Simulation summary

[revPBE] Cu2Sb [P4/nmm], (100) surface, 8.1 Å film: DOS within ~0.2 eV of EF = 0.384 states/eV per atom